Computed values

| Compound | Symmetry | Case | Theory | Distance between the recoiling atom and its original site 2.78 fs into the recoil [angstrom] | Distance between the recoiling atom and its original site 3.92 fs into the recoil [angstrom] | Distance between the recoiling atom and its original site 5.13 fs into the recoil [angstrom] | Distance between the recoiling atom and its original site 7.86 fs into the recoil [angstrom] | Distance between the recoiling atom and its original site 12.18 fs into the recoil [angstrom] | Distance between the recoiling atom and its original site 18.11 fs into the recoil [angstrom] |
|---|---|---|---|---|---|---|---|---|---|
| boron nitride (BN) | F-43m, cubic | recoil event initiated on the nitrogen sublattice, 29.7 eV PKA bonded to 4 B, 184-atom supercell, 0 K, recoil along [0.17 -1 0.01], 48° from the direction to a bonded neighbor, impact parameter 0.6 Å relative to the N atom 3.6 Å ahead, single trajectory | r²SCAN molecular dynamics | 0.55 | 0.75 | 0.94 | 1.31 | 1.77 | 2.14 |